formula & system & theory & remark & result \\
\hline
1st TS of W-O scission in WO$_3$ wet etching (etchant H$_3$PO$_4$, water solvent, cluster model WO$_2$(OH)-OWO$_2$OH) & no further explicit waters, etchant at 1 mol/L, a path on which the metal first binds the new group; at this point: W-O forms & B3LYP-D4/C-PCM & - & r(W–O_leaving) 1.892 Å; magnitude of the imaginary wavenumber 69 1/cm; d(W–O) of the forming bond 3.041 Å; forming bond–leaving group bond angle 80 deg \\
a-GaZnO (Ga:Zn = 1:5) & Ga atom (with a share of the trapped electrons; neighbours O at 1.91, 1.93 and 2.00 Å; nearest metal Zn at 2.60 Å; 1.48 Å from the defect) at an O vacancy (charge 0; the missing O was bonded to 1 Ga and 2 Zn; nearest metals Ga at 1.5 Å, Zn at 1.5 Å, Zn at 2.2 Å, Zn at 3.2 Å and Zn at 3.6 Å) & r2SCAN & not checked against measurements; a learned potential made the glass; with the core hole its sign may differ & initial-state gallium 1s core-electron binding energy minus its mean value in the film without defects 0.06 eV; initial-state contribution to the Ga 1s binding energy shift, referenced to the same atom with no defect present 0.21 eV \\